According to PBE, Ca$_2$Mg$_4$AsBi$_3$ (Cm) (-2.4% [001] uniaxial strain) has a mean atomic volume of 29 A^3/atom.
According to PBEsol, SnSiO$_4$ (Cmmm) (-1.2% (010) biaxial strain) has a longest O bond length in the first coordination shell of 2.297 Å and a (010) out-of-plane strain of 0.290 %.